Ta4N5 (space group I4/m), Ni on N's site, the lowest of the inequivalent sites by PBEsol on r2SCAN geometries (remark: not checked against measurements) => solution energy of Ni relative to bulk Ni and N2 3.11 eV